DFT results

pristine NiSi(010) in the Pnma setting with b as the smallest lattice parameter, surface Ni atom (bonded to 4 Si, and to Cl of the adsorbate; 0.2 Å above the adsorbate-free surface's top heavy atom) beside intact adsorbed TaCl5, adsorbate coverage of 0.89 per nm²
functional: r²SCAN ΔSCF on r²SCAN+rVV10 geometries
remark: its lab check passed, but had no case like this; the thin slab distorts; the surface is metastable, as it has a lower form; its calibration, in a metal, may not carry over; at best metastable, as a reacted form is lower
Fermi-referenced Ni 2p3/2 XPS binding energy calibrated to a single measured peak: 852.92 eV

clean (110)-oriented NiAl surface, surface Ni atom (bonded to H, 6 Al and 4 Ni, and to B of the adsorbate; 0.1 Å below the adsorbate-free surface's top heavy atom) beside intact adsorbed BH3, adsorbate coverage of 1.08 per nm²
functional: r²SCAN ΔSCF on r²SCAN+rVV10 geometries
remark: its lab check passed, but had no case like this
Fermi-referenced Ni 2p3/2 XPS binding energy calibrated to a single measured peak: 852.90 eV
Ni 2p3/2 chemical shift referenced to the substrate's own Ni 2p3/2 line: 0.03 eV
Ni 2p3/2 initial-state shift vs. the substrate line: 0.14 eV
relaxation contribution to the Ni 2p3/2 chemical shift with respect to the substrate peak: -0.11 eV